{"compound": "Ge:P (Fd-3m, [P] = 3.4×10²⁰ cm⁻³, 0.781% of Ge sites)", "system": "periodic arrangement of neutral dopant atoms, undoped bulk r2SCAN cell dimensions, without spin-orbit coupling, E_CBM evaluated at L", "method": "LAK on r2SCAN geometries", "remark": "not checked against measurements", "Fermi level above the conduction band edge (undoped host with as many electrons in rigid bands) [eV]": 0.271, "density of states at the Fermi level (undoped host with as many electrons in rigid bands) [per eV per cm³]": 2.1e+21}
{"compound": "3C-SiC (F-43m) with Te on 1.56% of the C sites (7.6×10²⁰ cm⁻³)", "system": "periodic array of neutral dopants, at the undoped r2SCAN lattice, no spin-orbit coupling", "method": "HSE06 on r2SCAN geometries", "remark": "not checked against measurements", "Fermi level above the conduction band edge (undoped host with as many electrons in rigid bands) [eV]": 0.658, "density of states at the Fermi level (undoped host with as many electrons in rigid bands) [per eV per cm³]": 3.9e+21}
{"compound": "In2O3:W (Ia-3, [W] = 9.5×10²⁰ cm⁻³, 3.12% of In sites)", "system": "dopants: neutral and periodic, site neighbors: 6 O, lattice: undoped r2SCAN, site symmetry: 2, SOC: off", "method": "DFT-r2SCAN", "remark": "not checked against measurements; another form is close in energy, and other methods may prefer it", "Fermi level above the conduction band edge (undoped host with as many electrons in jellium) [eV]": 1.212}
{"compound": "ZnO (hexagonal, P63mc) with 6.25% Nb occupancy on the Zn site (2.6×10²¹ cm⁻³)", "system": "neutral dopants in a periodic supercell, undoped r2SCAN lattice parameters, without SOC", "method": "DFT-r2SCAN", "remark": "not checked against measurements", "Fermi level above the conduction band edge (undoped host with as many electrons in rigid bands) [eV]": 1.769, "density of states at the Fermi level (undoped host with as many electrons in rigid bands) [per eV per cm³]": 3.3e+21}
{"compound": "β-Ga2O3 (C2/m) with Cl on 5.56% of the O sites (3.2×10²¹ cm⁻³)", "system": "periodic array of neutral dopants, site beside 3 Ga (1 of them tetrahedral), at the undoped r2SCAN lattice, no spin-orbit coupling", "method": "TASK on r2SCAN geometries", "remark": "not checked against measurements", "Fermi level above the conduction band edge [eV]": 1.705}
{"compound": "Ge:P (Fd-3m, [P] = 8.1×10²⁰ cm⁻³, 1.85% of Ge sites)", "system": "periodic arrangement of neutral dopant atoms, undoped bulk r2SCAN cell dimensions, without spin-orbit coupling, E_CBM evaluated at L", "method": "HSE06 on r2SCAN geometries", "remark": "not checked against measurements; the Fermi level is uncertain; the sampled k-points may miss some valleys", "Fermi level above the conduction band edge [eV]": 0.473}
{"compound": "4H polytype of SiC (P6₃mc) in which arsenic occupies 1.56% of the carbon sites (7.6×10²⁰ dopants per cm³)", "system": "periodic supercell, dopant charge state q = 0, h site next to 4 Si, undoped r2SCAN cell parameters, site point group 3m, SOC not included", "method": "DFT-r2SCAN", "remark": "not checked against measurements; another form is close in energy, and other methods may prefer it; the Fermi level is uncertain", "Fermi level above the conduction band edge [eV]": 0.302}
{"compound": "F-substituted ZnO (P63mc, O-site dopant fraction 1.39%, dopant density 5.9×10²⁰ cm⁻³)", "system": "neutral dopants in a periodic supercell, undoped r2SCAN lattice parameters, without SOC", "method": "LAK on r2SCAN geometries", "remark": "not checked against measurements", "Fermi level above the conduction band edge (undoped host with as many electrons in rigid bands) [eV]": 0.835, "density of states at the Fermi level (undoped host with as many electrons in rigid bands) [per eV per cm³]": 1.4e+21}
{"compound": "H-substituted ZnO (P63mc, O-site dopant fraction 2.08%, dopant density 8.8×10²⁰ cm⁻³)", "system": "neutral dopants in a periodic supercell, lattice constants fixed at the undoped r2SCAN values, 3m site symmetry, without SOC", "method": "HSE06 on r2SCAN geometries", "remark": "not checked against measurements; another form is close in energy, and other methods may prefer it", "Fermi level above the conduction band edge [eV]": 0.885}
{"compound": "ZnO (hexagonal, P63mc) with 2.78% Sb occupancy on the Zn site (1.2×10²¹ cm⁻³)", "system": "neutral dopants in a periodic supercell, lattice constants fixed at the undoped r2SCAN values, 3m site symmetry, without SOC", "method": "LAK on r2SCAN geometries", "remark": "not checked against measurements; another form is close in energy, and other methods may prefer it", "Fermi level above the conduction band edge (undoped host with as many electrons in rigid bands) [eV]": 1.181, "density of states at the Fermi level (undoped host with as many electrons in rigid bands) [per eV per cm³]": 2e+21}
{"compound": "ZnO (hexagonal, P63mc) with 2.78% Zr occupancy on the Zn site (1.2×10²¹ cm⁻³)", "system": "neutral dopants in a periodic supercell, undoped r2SCAN lattice parameters, without SOC", "method": "DFT-r2SCAN", "remark": "not checked against measurements", "Fermi level above the conduction band edge (undoped host with as many electrons in rigid bands) [eV]": 1.677, "density of states at the Fermi level (undoped host with as many electrons in rigid bands) [per eV per cm³]": 3.1e+21}
{"compound": "R3m-structured InGaZnO4 with 7.7×10²⁰ Nb atoms per cubic centimeter in place of 6.25% of its Zn atoms", "system": "layered Ga/Zn ordering, periodically repeated neutral impurities, r2SCAN lattice of the pure host crystal, spin-orbit coupling not included", "method": "TASK on r2SCAN geometries", "remark": "not checked against measurements; dopant states pin the Fermi level, so the carrier count is an estimate", "Fermi level above the conduction band edge (undoped host with as many electrons in rigid bands) [eV]": 1.033, "density of states at the Fermi level (undoped host with as many electrons in rigid bands) [per eV per cm³]": 1.7e+21}